Calculated properties

## gaseous ClNO2, name: nitryl chloride
G0W0@ωB97X-D3(BJ)//ωB97X-D3(BJ) results
remark: not checked against measurements
binding energy of occupied level 9 (counted from the highest, with levels of like energy grouped): 21.9 eV
binding energy of occupied level 10 (counted from the highest, with levels of like energy grouped): 27.6 eV
binding energy of occupied level 11 (counted from the highest, with levels of like energy grouped): 34.4 eV
binding energy of occupied level 12 (counted from the highest, with levels of like energy grouped): 39.6 eV